DFT results

With transition-state theory on optB88-vdW//r²SCAN+rVV10, we obtain for the reaction O-H* + AlMe2(OiPr) → O-AlMe2* + iPrOH (AlMe2(OiPr) = isopropoxodimethylaluminium) at a full inhibitor layer of bis(dimethylamino)dimethylsilane (bound by SiMe2(NMe2)2 + H* → SiC4H12N* + C2H7N; 1.8 per nm²) on amorphous Al₂O₃ with 7.2×10¹⁴ OH/cm² (1.11 nm² supercell, gas pressure 10 Pa) (remark: not checked against measurements; one patch of a glass that a learned potential made; the slab has a lower form; with estimated vibrations) a log10 of the site-normalized net reaction rate in s⁻¹ at 150 °C, with competing channels neglected of -3.0, a log10 of the site-normalized net reaction rate in s⁻¹ at 250 °C, with competing channels neglected of 0.4 and a log10 of the site-normalized net reaction rate in s⁻¹ at 350 °C, with competing channels neglected of 1.4.